DFT results

Formula, Case, Functional, Remark, Result
"substrate-free ZrO2 film with a thickness of 8 cation layers, cut parallel to the (111) plane of the polar Pca21 crystal", "polar along c, each face carrying 4 × 2 F in place of 4 O per 46 Å²", r2SCAN+rVV10, not checked against measurements; includes the effect of the field from its faces' net charge, "surface excess energy per unit area, averaged over the top and bottom surfaces and referenced to the crystal and free HF and H2O at 0 K -0.876 J/m^2; ΔE vs. bulk m-phase (P21/c) and free HF and H2O at 0 K -121.7 meV per cation; oxygen-to-fluorine substitution energy of the bare film per O replaced by 2 F (reactant HF, byproduct H2O, negative if favorable) -1.826 eV"
a free-standing (011) film of 8 cation layers cut from polar orthorhombic (Pca21) HfO2, "polar axis c, at +3% biaxial strain, bare, faces named by its polarization as cut", PBEsol on r2SCAN+rVV10 geometries, "not checked against measurements; the film left that phase as it relaxed, and what it became depends on the search", "surface excess energy per unit area, averaged over both sides and referenced to the equally strained crystal 1.370 J/m^2; total energy minus that of the strain-free bulk P21/c structure 545.9 meV per cation; E_vac(P+ face) − E_vac(P− face) 0.00 eV"
"substrate-free Hf0.5Zr0.5O2 film with a thickness of 5 cation layers, cut parallel to the (111) plane of the polar Pca21 crystal", "polar axis c, Hf and Zr in alternate planes, with 1 × (3 O replaced by 2 N) on each face per 45 Å² cell", LDA on r2SCAN+rVV10 geometries, not checked against measurements; includes the effect of the field from its faces' net charge, "surface excess energy per unit area, averaged over the top and bottom surfaces and referenced to the crystal and free NH3 and H2O at 0 K 3.293 J/m^2; ΔE vs. bulk m-phase (P21/c) and free NH3 and H2O at 0 K 976.1 meV per cation; reaction energy ΔE of the bare slab with NH3, giving off H2O, per 3 O removed and 2 N incorporated (ΔE < 0 favourable) 4.822 eV"